CuGaSiSe<sub>4</sub> (#82), valence-band holes; r2SCAN+SOC; Seebeck coefficient at 300 K (doping 1e+18 per cm³) 624 μV/K; Seebeck coefficient at 300 K (doping 1e+19 per cm³) 434 μV/K; Seebeck coefficient at 300 K (doping 1e+20 per cm³) 279 μV/K; Seebeck coefficient at 300 K (doping 1e+21 per cm³) 147 μV/K
FePdPt2O6 (Cmmm); r2SCAN+U; rms displacement along one axis at 0 K (Fe) 0.044 Å; rms displacement along one axis at 0 K (Pd) 0.030 Å; rms displacement along one axis at 0 K (Pt) 0.024 Å; rms displacement along one axis at 0 K (O) 0.049 Å
Li<sub>4</sub>MoO<sub>5</sub> (#2); r2SCAN; mean on site force constant (Li) 58 N/m; mean on site force constant (Mo) 661 N/m; mean on site force constant (O) 219 N/m
half-Heusler VFeSb; r2SCAN; rms displacement along one axis at 0 K (V) 0.042 Å; rms displacement along one axis at 0 K (Fe) 0.040 Å; rms displacement along one axis at 0 K (Sb) 0.033 Å